Si-doped tetragonal Hf<sub>0.5</sub>Zr<sub>0.5</sub>O<sub>2</sub> (P42/nmc) with 9.38% of the cation sites substituted, σ = 0, single SQS configuration, Zr<sub>15</sub>Hf<sub>14</sub>Si<sub>3</sub>O<sub>64</sub> by r²SCAN+rVV10 (remark: the tetragonal cell is distorted, and is tetragonal only on average) -> effective coordination number of Si 4.0, average bond length l<sub>av</sub> of Si 1.666 Å, effective coordination number of Hf 6.2, average bond length l<sub>av</sub> of Hf 2.117 Å, effective coordination number of Zr 6.3, average bond length l<sub>av</sub> of Zr 2.131 Å